DFT results

Task: estimate the DFT (r2SCAN) result for Fe2Co4GaSi (space group R-3m).
Answer: gallium 4p occupation number per atom 2.8, occupied Ga 4p band center relative to the Fermi level -4.25 eV, silicon 3p occupation number per atom 3.3 and occupied Si 3p band center relative to the Fermi level -4.90 eV

Task: estimate the DFT (r2SCAN) result for tetragonal CaCuSb2 (space group P4/nmm).
Answer: copper 3d occupation number per atom 9.8, occupied Cu 3d band center relative to the Fermi level -3.18 eV, antimony 5s occupation number per atom 1.8, occupied Sb 5s band center relative to the Fermi level -9.25 eV, antimony 5p occupation number per atom 4.0 and occupied Sb 5p band center relative to the Fermi level -2.66 eV

Q: What does DFT (r2SCAN) give for trigonal Mg6Rh2Cu (space group P-3m1)?
A: The rhodium 4d occupation number per atom is 9.0, the occupied Rh 4d band center relative to the Fermi level is -2.13 eV, the copper 3d occupation number per atom is 9.9 and the occupied Cu 3d band center relative to the Fermi level is -3.30 eV.

Q: What does DFT (r2SCAN) give for MnPd12Sn3 (space group P4/mmm)?
A: The manganese 3d occupation number per atom is 5.4, the occupied Mn 3d band center relative to the Fermi level is -2.88 eV, the palladium 4d occupation number per atom is 9.4, the occupied Pd 4d band center relative to the Fermi level is -2.69 eV, the tin 5s occupation number per atom is 1.4 and the occupied Sn 5s band center relative to the Fermi level is -7.58 eV.

Q: What does DFT (r2SCAN) give for orthorhombic YNi3Ga2 (space group Cmmm)?
A: The gallium 4p occupation number per atom is 2.5 and the occupied Ga 4p band center relative to the Fermi level is -3.66 eV.

Task: estimate the DFT (r2SCAN) result for monoclinic Co2Ni8Ge (space group C2/m).
Answer: germanium 4p occupation number per atom 3.2 and occupied Ge 4p band center relative to the Fermi level -5.01 eV

Task: estimate the r2SCAN+rVV10 result for tetragonal La5Sb2AsN (space group P4/mmm).
Answer: antimony 5p occupation number per atom 3.7, occupied Sb 5p band center relative to the Fermi level -2.62 eV, arsenic 4s occupation number per atom 1.5, occupied As 4s band center relative to the Fermi level -10.28 eV, arsenic 4p occupation number per atom 3.8 and occupied As 4p band center relative to the Fermi level -2.30 eV

Task: estimate the DFT (r2SCAN) result for monoclinic Y2Ti2SiO9 (space group C2/m).
Answer: oxygen 2p occupation number per atom 5.0 and oxygen 2p band centre (filled states only, valence band top at zero) -2.12 eV